Computed values

formula, case, theory, remark, result
"hydroxyl-terminated monoclinic HfO2 (-111) (terminal OH: 2.3 nm⁻², bridging OH: 2.3 nm⁻², H2O: 2.3 nm⁻²)", "adsorbed product of the step O-H* + AlMe3 → O-AlMe2* + CH4, coverage 0.76 per nm²", r2SCAN on r2SCAN+rVV10 geometries, the product may have lower forms, change in the vacuum energy level from the adsorbate-free to the adsorbate-covered surface 0.32 eV
reaction Ir(cod)(Cp)* → Ir(Cp)* + cod* on Ir(211) precovered with 1.6 (Cp) per nm², "1.82 nm² cell, cod: 1,5-cyclooctadiene", harmonic transition-state theory on RPBE//rev-vdW-DF2, "the barrier may be far too high, as the path may not begin at the reactant's lowest pose; the path may rise further; any barrier to entering the layer is left out; only an estimate, as no saddle converged; may be too fast, as any rise to the separated fragments isn't counted", "base-10 logarithm of the reaction probability per incident gas molecule at 300 °C, if not blocked by the layer -22.6"
amorphous indium gallium zinc oxide with an atomic ratio of In:Ga:Zn = 2:1:2, "Ga atom (neighbours O at 1.86, 1.94, 1.95 and 2.01 Å; H at 1.71 Å; nearest metal Zn at 2.87 Å; 1.71 Å from the defect) at an O vacancy holding one H (charge -1; as H on metal; the missing O was bonded to 2 In and 1 Ga; nearest metals Ga at 1.6 Å, In at 1.6 Å, In at 2.8 Å, Ga at 3.2 Å and Zn at 3.5 Å)", DFT-r2SCAN, "not checked against measurements; a learned potential made the glass; it may ionize in a larger cell; metals trap two of the electrons, and in HSE06 such forms are almost never as stable as charge +1; without the cell's charged background, about 0.2 eV higher per unit of positive charge; with the core hole its sign may differ", "Ga 1s binding energy shift without final-state effects, relative to the Ga average in the defect-free film -0.03 eV; initial-state contribution to the Ga 1s binding energy shift, referenced to the same atom with no defect present -0.11 eV"
Ru(acac)3 adsorbed on Ru(0001) precovered with 13.2 Al per nm², "1.59 nm² cell, acac: acetylacetonate", optB88-vdW//rev-vdW-DF2, the same calculation in rev-vdW-DF2 missed its lab check on clean surfaces; the surface itself rearranges; the search may have missed a lower arrangement of the layer, adsorption energy (negative values indicate binding) -2.89 eV; adsorption energy relative to that on the clean surface (positive = destabilized) 0.19 eV